Calculated properties

crystal & case & functional & remark & segregation energy at the most stable site, relative to an interstitial site in bulk Ru (negative = favorable segregation) [eV] \\
\hline
B segregated to the (21-31) twin boundary of hcp Ru & area per solute atom of 0.93 nm² & r²SCAN & this method missed its lab check & -2.27 \\